Simulation summary

Calculations on a 2D sheet of BiSb5Te9 (Cm) (2 layers) with PBE+D3(BJ) yield an electron affinity (EA) of 4.29 eV.